DFT results

crystal	symmetry	system	method	remark	result
am-Ga2O3	-	O vacancy holding one H (charge 0; as H on metal; the missing O was bonded to 3 Ga; nearest metals Ga at 1.5 Å, Ga at 1.7 Å, Ga at 2.7 Å, Ga at 2.8 Å and Ga at 3.4 Å)	r2SCAN	not checked against measurements; a learned potential made the glass; this form is never the stable one in HSE06	overall ESR hyperfine broadening from In, Ga and H nuclei (standard deviation σ) 99.5 mT; standard deviation σ of the entire In, Ga and H hyperfine pattern in ESR after removing the nucleus with the largest contribution 10.5 mT; spin-density participation ratio normalised to a cell of about 180 atoms 0.033
ruthenium monosilicide	No. 221	vacancy-assisted gold migration, Si-substitutional, in a pair with V_Si, rich limits at Δμ_i = 0 or zero vacancy formation energy, whichever is reached first, without other compounds	RPBE on r2SCAN geometries	the same calculation in r2SCAN missed its lab check; may not be converged with the cell's size; diffusion in real samples may be far faster	activation energy of diffusion with equilibrium vacancies, Ru-rich 2.00 eV; activation energy of diffusion with equilibrium vacancies, Si-rich 2.47 eV
alpha-gallium nitride	-	rhodium in an interstitial position (Rh_i), q = -1	r2SCAN	such values missed their lab check	initial-state N 1s core-level binding-energy shift relative to the perfect crystal, averaged over 2 atoms 3.5 Å from the defect center -0.26 eV
C dangling bond (backed by three Si, a C adatom over a second-layer C) with added F near the interface of nitrided SiO2 on the polar faces of 4H-SiC	-	0.4 Å into the amorphous SiO2 from interface 1, the Si face, (0001), of 4H-SiC against nitrided SiO2	HISS	one site in one model; one charge is only metastable; a lower structure may be missing; the same calculation in HSE06 missed its lab check	ε(+1/0) − E_VBM, 4H-SiC -0.85 eV
t-Hf0.5Zr0.5O2:Pr (P42/nmc) with 18.8% Pr on the cation sublattice and 4.69% charge-compensating V_O on the O sublattice	-	relaxed lattice parameters and positions (zero stress), one Hf13Zr13Pr6O61 SQS, no configurational averaging	r2SCAN	not checked against measurements; the tetragonal cell is distorted, and is tetragonal only on average; the cell is held, and may deform if free; nearer to cubic than to tetragonal	one third of the trace of the optical dielectric tensor 4.75
monoclinic zirconia	No. 14	carbon-silicon pair (C_O–Si_Zr), charge -1, spin 1/2, on the O site with 4 Zr at a mean 2.21 Å, about C1 symmetry, nucleus: Zr with 6 O at 2.04 to 2.30 Å and 1 C at 2.38 Å, 2.38 Å from the atom with the most spin	PBEsol on HSE06 geometries	this charge is never the stable one	⁹¹Zr quadrupole coupling constant C_Q -29.0 MHz; atomic spin population (Voronoi partitioning) 0.056 electrons
fluorinated monoclinic HfO2(-111), with 18.3 F per nm²	-	Mo atom (bonded to 6 F) of intact adsorbed MoF6, coverage 0.76 per nm²	HSE06 ΔSCF on r2SCAN+rVV10 geometries	not checked against measurements; the surface is metastable, as it has a lower form; a bond of the surface opens; less sure, as electrons probably drifted into a level that the hole pulls down; less sure for a transition metal in a compound	Mo 3d5/2 chemical shift referenced to the molybdenum atom bonded to 6 F in the free MoF6 molecule -0.83 eV
hydrogen-passivated Ge(100)-2×1 surface with one hydrogen atom on each dimer atom	-	etch step (*Ge)2(*GeH)GeCl + HCl(g) → (*Ge)(*GeH)GeCl2 + *GeH (HCl breaking the Ge-Ge back bond), cell area 1.28 nm²	r2SCAN+rVV10	-	μ_⊥(TS) − μ_⊥(initial surface) per cell, positive toward the vacuum -0.16 e Å; Hirshfeld charge of the reacting Cl in the TS -0.25 e; Hirshfeld charge of the reacting H in the TS -0.04 e; shift in the cell's outward dipole moment in the adsorbed-product state, referenced to the surface before the step -0.16 e Å
N(CH3)2 elimination from Al(N(CH3)2)3* to Al(N(CH3)2)2* + N(CH3)2* on Al/Sc-terminated Al3Sc(111) with a Cl precoverage of 6.9 per nm²	-	supercell area of 2.03 nm²	optB88-vdW//rev-vdW-DF2	the same calculation in rev-vdW-DF2 missed its lab check on clean surfaces' barriers; the layer rearranges into a higher form than its reference, and a lower one may exist	forward activation barrier from the adsorbed reactant 0.58 eV
a single S adatom on bare InAs(110)	-	-	r2SCAN+rVV10	this method missed its lab check on barriers	lowest-barrier direction's hop activation energy 0.821 eV; ΔE_hop, second easiest direction 1.208 eV
Be at the coincidence interface of Mo(001) with TiN(001)	-	one solute atom per 0.79 nm², matched at 8:9 surface cells, rotated by 45°, TiN strained by -0.7% and -0.7%	r2SCAN	not checked against measurements; an idealized interface, with no sites tried inside the TiN	energy change on moving the solute from a substitutional site in bulk Mo to the most stable segregation site -2.11 eV
Hf(NH2)F2* → Hf(NH2)F* + F* on Hf/N-terminated HfN(100)	-	-	RPBE//rev-vdW-DF2	this method puts whole depositions too far uphill	ΔE_rxn (species adsorbed separately) 0.20 eV
CH2 on Ru(0001) precovered with C8H12 (1,5-cyclooctadiene) at 1.3 per nm²	-	1.59 nm² cell, cod: 1,5-cyclooctadiene	r2SCAN+rVV10//rev-vdW-DF2	the same calculation in rev-vdW-DF2 missed its lab check on clean surfaces	formation energy (reference species: CH4(g), H2(g)) 0.46 eV
a-InZnO (In:Zn = 1:5)	-	O atom (neighbours Zn at 1.93 Å (which has 4 O), Zn at 1.96 Å (4 O), Zn at 2.00 Å (4 O), In at 2.15 Å (5 O)), melt-quench model no. 3, without defects, 1 eV smearing, energy calibration from the experimental ZnO peak position	r2SCAN with a full core hole	such values missed their lab check; a learned potential made the glass	energy position of peak 5 of 5 in the O K-edge X-ray absorption near-edge structure 543.7 eV
a-GaZnO (Ga:Zn = 1:1)	-	O atom (of a hydroxyl; neighbours Ga at 1.85 Å (which has 4 O), Zn at 1.97 Å (4 O); H at 0.971 Å; 0.97 Å from the defect) at interstitial H (charge +1; as a hydroxyl; nearest metals Ga at 2.4 Å, Zn at 2.6 Å, Ga at 2.7 Å, Zn at 2.9 Å and Ga at 3.1 Å), 1 eV smearing, energy calibration from the experimental ZnO peak position	r2SCAN with half a core hole	such values missed their lab check; a learned potential made the glass	photon energy at which the O K-edge absorption cross section first reaches 0.25 Mb 534.40 eV; O K-edge XAS intensity-weighted average energy (IWAE, 528–548 eV) 540.25 eV; O K-edge absorption peak energy (single peak) 539.3 eV
8-formula-unit BaTiO3 perovskite supercell with 1 La substituted for Ba and 1 Sc for Ti	-	1 SQS cell, unstressed, sp. gr. R3m, a_pc ≤ b_pc ≤ c_pc, monodomain, 0 K, const. strain	r2SCAN+rVV10 with PBEsol's Born charges and ε∞	this method missed its lab check; the cell is polar, so this may be a frozen ferroelectric's response	smallest principal component of the static permittivity tensor 35.2; middle eigenvalue of ε_static 62.1; highest principal value of the static permittivity tensor 62.1